Computed values

Formula; Space group; Case; Functional; Remark; Result
unsupported 6-cation-layer Hf0.5Zr0.5O2 (100) slab cleaved from the antipolar Pbca phase; -; 10.0 x 5.2 x 5.1 Å reference cell for hkl, interleaved Hf and Zr planes, uncovered surfaces; r²SCAN+rVV10; "not checked against measurements; the k-mesh can miss a band edge"; "ionisation energy (mean of both faces) 7.40 eV; electron affinity (mean of both faces) 3.26 eV; theoretical band gap (counting any surface states) 4.14 eV"
CH2CH* dissociation to C2H2* + H* at the (10-11) surface of ruthenium; -; -; r²SCAN+rVV10//rev-vdW-DF2; the same calculation in rev-vdW-DF2 missed its lab check; activation barrier from the adsorbed reactant 0.10 eV
otherwise clean Si(001)-2×1; -; "reaction SiH2* → Si* + H2(g) (elimination from an adsorbed fragment; the group's H leaves with one of its own H atoms) bridging the two atoms of one dimer (Si and Si), 2.36 nm² cell"; RPBE//r²SCAN+rVV10; "not checked against measurements; a higher saddle may lie on the way"; "activation barrier 1.53 eV; reverse barrier (from the adsorbed products) 0.19 eV; overall barrier (largest rise from any state to a later one, desorption included) 1.59 eV"
gaseous RhClBr2; -; name: dibromochlororhodium; ωB97M-V//ωB97X-D3(BJ); a ground state's spin is unsure; change in the anion's energy on relaxing from the neutral's geometry -1.04 eV
non-crystalline HfO2 with 6.7 surface OH groups per square nanometer; -; "reaction [C4H9O3P]H* + MoO2Cl2 → [C4H9O3P]MoO2Cl* + HCl at a full inhibitor layer of butylphosphonic acid (bound by BuPO3H2 + OH* → PC4H10O3* + H2O; 3.3 per nm²), A = 1.19 nm² per cell"; optB88-vdW//r²SCAN+rVV10; "not checked against measurements; one patch of a glass that a learned potential made"; reaction energy (from the separated reactants to the adsorbed products) -0.39 eV
gas-phase reaction [CaI2]2 → 2 CaI2; -; -; a collision-limit estimate on ωB97M-V//PBE0-D3(BJ); not checked against measurements; "log10 of an upper bound on the high-pressure rate constant in s⁻¹ (200 °C) -3.7; log10 of an upper bound on the high-pressure rate constant in s⁻¹ (300 °C) 0.0; log10 of an upper bound on the high-pressure rate constant in s⁻¹ (400 °C) 2.6"
formation of Mo(PF3)5* and PF3* from Mo(PF3)6* on (10-11)-oriented hexagonal MoSi2 with a terminating Si layer; -; -; RPBE//rev-vdW-DF2; the reactant is unbound in this method, so this means little; activation barrier from the adsorbed reactant 1.47 eV
stack of α-In2Se3 (fourfold side up), α-In2Se3 (fourfold side down) and α-In2Se3 (fourfold side down) (bottom to top) in AcBbA BcCaB CaAbC stacking; -; stacking sequence read from the bottom up, capital letters denote anions; rev-vdW-DF2 with spin-orbit coupling; "not checked against measurements; rough, as the gap is nearly or fully closed"; "mean electrostatic potential at layer 2's atoms minus layer 1's (from the bottom) 149.4 mV; mean electrostatic potential at layer 3's atoms minus layer 2's (from the bottom) -787.0 mV"
gas-phase dissociative ionization e⁻ + SnMe2Br → SnMe2 + Br⁺ + 2 e⁻; -; -; ωB97M-V//ωB97X-D3(BJ); not checked against measurements; thermochemical threshold energy at 0 K 14.10 eV
amorphous silicon nitride with excess silicon and 13 at.% incorporated H (SiN:H, simulated as Si52N56H16); -; reaction Si-H + HF → Si-F + H2 of one molecule with one Si-H bond, one representative 1.48 Å bond, attacked Si coordinated by 1 H and 3 N, leaving H by 1 Si; rev-vdW-DF2 on r²SCAN+rVV10 geometries; "the same calculation in r2SCAN+rVV10 missed its lab check on reaction energies; the glass is a bond-switching model"; reaction energy (from the free gas and the empty glass, with the by-product removed to the gas, negative if favourable) -1.37 eV
the aqueous cleavage of the Si-N bond of Si(NHSiH3)3-NH2 (a cluster model of silicon nitride) by water (helped by H2SO4); -; 3 further explicit waters, etchant at 1 mol/L, its parts already together, associative path; LC-ωPBE-D3(BJ)/SMD//B3LYP-D4; "this method missed its lab check; the change with temperature is unreliable; ωB97M-V's Si-N barriers are far below those from measured etch rates"; "log10 of the Eyring rate per bond in s⁻¹ (80 °C, 1 mol/L of preassociated etchant) 7.0; log10 of the Eyring rate per bond in s⁻¹ (160 °C, 1 mol/L of preassociated etchant) 7.8"
gas-phase ion-pair formation e⁻ + GeCl3(acac) → GeCl2(acac)⁺ + Cl⁻ + e⁻; -; acac: acetylacetonato; r²SCAN-D4//ωB97X-D3(BJ); not checked against measurements; thermochemical threshold energy at 0 K 5.83 eV
splitting of CCHCC* into co-products CHC* and C2* on the (211) face of iridium; -; -; optB88-vdW//rev-vdW-DF2; not checked against measurements; reaction energy (each species adsorbed separately) -0.81 eV
the reaction Al(N(CH3)2)2Cl* → Al(N(CH3)2)Cl* + N(CH3)2* on Al/Rh-terminated RhAl(110); -; -; harmonic transition-state theory on optB88-vdW//rev-vdW-DF2; the same calculation in rev-vdW-DF2 missed its lab check on barriers; "log10 of the forward rate constant in s⁻¹ (200 °C) 6.1; log10 of the forward rate constant in s⁻¹ (300 °C) 7.4; log10 of the forward rate constant in s⁻¹ (400 °C) 8.3; log10 of the backward rate constant in s⁻¹ (300 °C, per site at unit coverages) 8.8; log10 of the reaction probability per collision from the gas (300 °C) 0.0"
bare (110) face of molybdenum; -; "Mo(CO)6 adsorbed on a full inhibitor layer of butanal (bound by butanal → C4H7O* + ½ H2; 5.9 per nm²), 1.54 nm² slab cell, gas phase at 10 Pa"; transition-state theory on optB88-vdW//r²SCAN+rVV10; "not checked against measurements; with estimated vibrations"; log10 of the equilibrium fractional coverage by the intact molecule, ignoring reactions (250 °C) -7.6
one tin atom on a free-standing, defect-free hexagonal BN monolayer; -; -; r²SCAN+rVV10; "not checked against measurements; assumes that the spin changes freely"; barrier to pass through the sheet from where it lands 8.81 eV
antipolar orthorhombic (Pbca) Hf0.5Zr0.5O2 with Al on 9.38% of the cation sites and P on 9.38% of the cation sites; -; stress-free, one quasi-random Hf13Zr13Al3P3O64 cell; r²SCAN+rVV10; not checked against measurements; "shortest edge of the pseudocubic cell 4.953 Å; middle edge of the pseudocubic cell 5.117 Å; longest edge of the pseudocubic cell 5.201 Å"
glassy InGaZnO4; -; "O atom (bonded to 1 In, 1 Ga and 2 Zn; 2.61 Å from the defect) at an O vacancy holding one H (charge -1; as H on metal; the missing O was bonded to 1 In, 2 Ga and 1 Zn; nearest metals Ga at 2.0 Å, Zn at 2.0 Å, Ga at 2.2 Å, In at 2.4 Å and Zn at 3.3 Å)"; LAK on r²SCAN geometries; "such values missed their lab check; a learned potential made the glass; it may ionize in a larger cell; metals trap two of the electrons, and in HSE06 such forms are almost never as stable as charge +1"; quadrupole coupling C_Q of ¹⁷O 3.56 MHz
silicon carbodiimide nitride; Aea2; B_i; r²SCAN with HSE06 band edges; "a lower state may be missing; an unsure finite-size correction; the host's gap may be too narrow"; "transition level above valence band (+3/+1) 1.02 eV; transition level below conduction band (+3/+1) 4.75 eV"
IrCl3* on Si-terminated IrSi(011) (setting with b < a < c); -; -; detailed balance with unit sticking on rev-vdW-DF2; "this method missed its lab check on binding energies; a bond is so stretched that an adsorbate may be little more than its pieces; some starts fell apart, so it may be short-lived"; "log10 of the desorption rate constant in s⁻¹ (200 °C) -31.7; log10 of the desorption rate constant in s⁻¹ (300 °C) -23.1; log10 of the desorption rate constant in s⁻¹ (400 °C) -17.0"
Ruddlesden-Popper form of Sr3Ti2O7; -; (001) film at +3% biaxial strain, space group Cmc21, the ideal Ruddlesden-Popper cell's axes a ≤ b; LDA; not checked against measurements; "lattice constant a 3.965 Å; lattice constant b 3.965 Å; lattice constant c 19.591 Å; volume per formula unit 154.01 Å³; mean bond angle at the anions that join octahedra 171.6 degrees"
layered hexagonal (held flat) AlN with Mg on 25% of the cation sites and Si on 25% of the cation sites; -; stress-free, one quasi-random Al24Mg12Si12N48 cell; LDA; not checked against measurements; "lattice constant a 3.294 Å; lattice constant c 4.119 Å"
hexagonal 2H-WSe2 (P63/mmc) with W sites 3.12% occupied by V (5.0×10²⁰ dopants/cm³); -; non-SOC calculation, bulk layered phase, ordered array of charge-neutral dopants, undoped lattice constants from r2SCAN+rVV10; LAK on r²SCAN+rVV10 geometries; not checked against measurements; "Fermi level below the valence band edge (undoped host with as many holes in rigid bands) 0.264 eV; density of states at the Fermi level (undoped host with as many holes in rigid bands) 4.2e+21 per eV per cm³"
HF2⁻-induced Si–O bond scission in Si(OSiH3)2(CH3)–OSiH3 (low-k OSG cluster model) in aqueous solution; -; 1 M etchant, 3 more waters treated explicitly, associative channel; ωB97M-V/C-PCM//B3LYP-D4; this method missed its lab check; "Gibbs energy of the reactant complex relative to the separated reactants (25 °C) 35.8 kJ/mol; Gibbs energy of the first transition state relative to the separated reactants (Si-F forms, 25 °C) 65.9 kJ/mol; Gibbs energy of the intermediate relative to the separated reactants (adduct, 25 °C) 57.3 kJ/mol; Gibbs energy of the second transition state relative to the separated reactants (Si-O breaks and H transfer, 25 °C) 64.7 kJ/mol; Gibbs energy of the product complex relative to the separated reactants (25 °C) 45.1 kJ/mol"